Computed values

We ran hybrid DFT (HSE06) on O4 Sn1 V1 (Cmmm) and found that its IR intensity of the strongest mode (HSE06) is 2471 km/mol per formula unit, its volume-normalised total infrared band strength at the HSE06 level is 134.46 km/mol per Å³, its strongest IR line intensity normalized to the sum of all IR intensities, calculated with HSE06 is 28 % and its highest Γ-point phonon frequency without LO–TO splitting (HSE06) is 809 cm^-1.